Calculated properties

SnO2-ZrO2-In2O3 glass (28.3 mol% ZrO2 and 8.7 mol% In2O3, balance SnO2) / r2SCAN+rVV10 (remark: a learned potential made the glass) / density 6.277 g/cm³ / Young's modulus 135.439 GPa / mean coordination of the cations 6.062 / mean bond length 2.104 Å / formation energy -2.245 eV/atom